Calculated properties

LDA gives titanium disulfide (P63mc) a GH of 29.53 GPa, a Hill Young's modulus EH of 74.23 GPa, a second-order elastic constant C11 of 160.6 GPa, a second-order elastic constant C12 of 32.84 GPa, a second-order elastic constant C13 of 15.90 GPa and a second-order elastic constant C33 of 61.21 GPa. rev-vdW-DF2 predicts that LaH2Br (R-3m) ([11-20], [0001] shear strain component = +2.25%) has a harmonic average of the effective mass of holes over crystal directions of 0.603 mₑ, a strain energy of 0.280 meV atom⁻¹ and a shear stress component of 0.213 GPa.